At the DFT-r2SCAN level, Ga_In× (site 3 of 3) in ordered Sc0.375In0.375Ga0.25N in Cm (48-atom supercell, referenced to the pure elements) shows a defect formation energy of -0.54 eV.
According to DFT-r2SCAN, V_Th× in ThIr2Ge2 in P4/nmm (40-atom supercell, referenced to the pure elements) has a defect formation energy of 4.75 eV.
At the DFT-r2SCAN level, a neutral Rh vacancy in KSrRhH6 in F-43m (36-atom cell, from the pure elements) shows a defect formation energy of 4.90 eV.
At the DFT (LDA) level, In_P× (site 3 of 3) in In5AlN3P3 in P3m1 (36-atom supercell, referenced to the pure elements) (remark: doubtful: it includes the strain energy of another functional's geometry) shows a defect formation energy of 3.35 eV.